Simulation summary

short-circuited TiN(111)/Hf<sub>0.5</sub>Zr<sub>0.5</sub>O<sub>2</sub>(001)/TiN(111) capacitor with a polar Pca2_1 film and Ti-terminated electrodes, 8 cation planes thick, ordered alloy, rock-salt TiN strained to fit the film, abrupt single-domain model, polarization counted from cubic fluorite, with V in place of all the outermost cations and 1/2 O added for each outermost cation at its top interface, polarized away from the top interface, planes counted from the interface that the polarization points away from / r2SCAN+rVV10 (remark: not checked against measurements; some inner layers became distorted) / DOS at the Fermi level in cation layer 7 0.035 per eV per cation / DOS at the Fermi level in cation layer 8 0.32 per eV per cation